Calculated properties

Calculations on Li_{In} in bixbyite indium oxide (charge -1, spin 1/2, on the In site with 6 O at a mean 2.19 Å, about C1 symmetry, nucleus: In with 6 O at 2.13 to 2.28 Å, 4.77 Å from the atom with the most spin) with r²SCAN on HSE06 geometries (remark: this charge is never the stable one) yield a NQCC of ¹¹⁵In of -91.1 MHz and a spin density integrated over the atom's Voronoi cell of 0.001 electrons.